DFT results

CdZnPtRh (space group Pmmm) was studied in GGA-PBEsol, where its lowest optical phonon at the zone centre (negative if imaginary) equals 63.82 cm⁻¹, its electron-phonon coupling constant λ equals 0.118 and its electrons' mean free path at 300 K equals 31.98 nm.
Within rSCAN, Pt₂SSe (space group P4̄m2) is found to have a calculated band gap of 0.4 eV.
Within LDA, Nb₄S₅Se₃ (space group Cm) is found to have a calculated band gap of 0.0 eV.
Within AM05, AlMgCa (space group Imma) is found to have a formation energy of -0.2 eV/atom.
Sr2ZrTiO6 (space group C2/m) was studied in PBE0, where its calculated band gap equals 4.9 eV.
CuBa₂O₂Se (space group P4/mmm) was studied in OFR2 (remark: doubtful), where its density of states within about 0.4 eV of the Fermi level equals 0.371 states/eV per atom.
Within LDA, Ir6SiGe (space group I-42m) is found to have a density of states within about 0.4 eV of the Fermi level of 0.637 states/eV per atom.
ZnCuPtSr (space group R3m) was studied in r²SCAN+SOC, where its density of states within about 0.2 eV of the Fermi level equals 0.368 states/eV per atom and its mean Fermi velocity equals 6.256 10⁵ m/s.